Calculated properties

At the PBEsol, harmonic level, tetragonal PmTeCl (P4/nmm) shows a mean force constant of Te (PBEsol) of 83 N/m.